Calculated properties

With r²SCAN, we obtain for C substituting for N (next to 6 Y) in YScN2 (P-3m1) (1 in 24) (remark: doubtful: the moment doesn't fit the electron count, so bands are partly filled on this k-mesh) a total magnetization of the cell of 0.625 μ_B and a maximum local spin moment of 0.372 μ_B.

Calculations on a (1 0 0)-oriented surface of BiSO (I4/mmm, No. 139) (7.8 Å thick layer) with LDA (remark: doubtful: it includes the strain energy of another functional's geometry) yield a surface energy of 0.65 J/m².

With PET-MAD-S 1.6 (machine-learned potential), we obtain for BeZn4S5 (R3m) an incompressibility of 78 GPa.

With r²SCAN, we obtain for BaSbGaS4 (P21/m) a calculated widest band gap in the vicinity of the Fermi level of 2.313 eV and a calculated highest occupied to lowest unoccupied eigenvalue gap of 2.313 eV.

With PBEsol, we obtain for the Pt$_\text{Ir}$ defect (4-fold site) in Mg$_2$TiIr$_5$B$_2$ (P4/mbm, No. 127) (1/20 substitution) a density of electronic states g(E) within roughly 0.4 eV on either side of the Fermi level of 0.218 states/eV per atom.

With HSE06, we obtain for a (1 0 0)-oriented surface of alpha-tungsten monoboride (6.2 Å thick layer) a density of electronic states g(E) within roughly 0.2 eV on either side of the Fermi level of 0.355 states/eV per atom.

Calculations on Ca$_2$Pt$_4$GaSn$_3$ (P-4m2, No. 115) with r2SCAN+SOC yield a density of electronic states g(E) within roughly 0.4 eV on either side of the Fermi level of 0.467 states/eV per atom.

With r²SCAN, we obtain for Sc$_2$NiPtCu$_2$Sn$_2$ (P-4m2, No. 115) (remark: doubtful: two programs disagree under PBEsol) an extinction coefficient k at 589 nm of 3.332.

Calculations on a neutral Ti-on-Ga antisite in Ti2Ru3Ga (P-3m1) (36-atom cell) with PBEsol yield a density of electronic states g(E) within roughly 0.4 eV on either side of the Fermi level of 0.512 states/eV per atom.

Calculations on the neutral In$_\text{Cu}$ defect in TiPdCuIn (F-43m, No. 216) (32-site supercell) with r²SCAN yield a density of electronic states g(E) within roughly 0.4 eV on either side of the Fermi level of 0.420 states/eV per atom.

With RS-DDH, we obtain for In$_8$Se$_7$S (P3m1, No. 156) a calculated widest band gap in the vicinity of the Fermi level of 1.228 eV and a calculated highest occupied to lowest unoccupied eigenvalue gap of 1.228 eV.

With PBEsol, we obtain for a (1 0 1)-oriented surface of CuSn$_4$ (P4/nbm, No. 125) (6.4 Å thick layer) an electron work function of 4.18 eV.

With TASK, we obtain for a (11-20)-oriented surface of Mg$_2$Pb$_3$S$_3$Se$_2$ (R3m, No. 160) (6.0 Å thick layer) an E$_{vac}$ − E$_{CBM}$ of 3.30 eV.

With N12-SX, we obtain for a (0 1 0)-oriented surface of InAl$_3$P$_3$As (Cm, No. 8) (7.9 Å thick layer) an E$_{vac}$ − E$_{CBM}$ of 3.88 eV.

With TM, we obtain for the S$_\text{O}$ defect (site 1 of 6) in La$_3$LuO$_6$ (Pm, No. 6) (1/18 substitution) (remark: doubtful: it includes the strain energy of another functional's geometry) a substitution energy of 2.76 eV.

Calculations on Co substituting for Pd in CaPdSi (P21/c) (1 in 8) with BEEF-vdW (remark: doubtful: it includes the strain energy of another functional's geometry) yield a substitution energy of 1.12 eV.

Calculations on Au$_2$SeCl$_2$ (P-1, No. 2) with HISS yield a calculated E$_{gap}$ of 0.60 eV.

Calculations on MgPt$_3$Ga$_3$ (R-3, No. 148) with HISS yield a density of electronic states g(E) within roughly 0.4 eV on either side of the Fermi level of 0.205 states/eV per atom.

Calculations on the Ti$_\text{Bi}$ defect (site 2 of 2) in Ca$_2$Bi$_2$O$_7$ (Imma, No. 74) (1/8 substitution) with CAM-B3LYP yield a calculated highest occupied to lowest unoccupied eigenvalue gap of 2.990 eV, a total magnetization of the cell of 1 μ_B and a maximum local spin moment of 0.253 μ_B.

Calculations on TiNb$_2$ (I4/mmm, No. 139) with LDA yield a calculated E$_{gap}$ of 0.00 eV.

With optB88-vdW, we obtain for Ge4MoTaTi4Zr2 (I4mm, No. 107) (remark: doubtful: it includes the strain energy of another functional's geometry) an alloy formation enthalpy from the P4mm parent compounds ZrTi$_2$TaGe$_2$ and ZrTi$_2$MoGe$_2$ of 3.549 meV atom⁻¹.

With HSE03+SOC, we obtain for a (10-10)-oriented surface of Ta$_2$Mo$_2$CN (P-3m1, No. 164) (13.4 Å thick layer) an electron work function of 3.81 eV.

With r²SCAN, we obtain for Sn$_2$GeSi$_4$C$_3$ (Cm, No. 8) an average Sn nearest-neighbor distance of 2.482 Å and an average Ge nearest-neighbor distance of 1.998 Å.

With rVV10, we obtain for the neutral V$_\text{Se}$ defect (site 6 of 6) in Ga$_7$AlSe$_6$S$_2$ (P3m1, No. 156) (48-atom supercell, elemental reference states) a formation energy of 2.60 eV.